DFT results

r²SCAN run on LiSr2AgO4 (space group P4/mmm), neutral Sr vacancy, 32-atom cell finished: average nearest-neighbor outward relaxation at the defect site = 0.125 Å, maximum host-atom displacement = 0.131 Å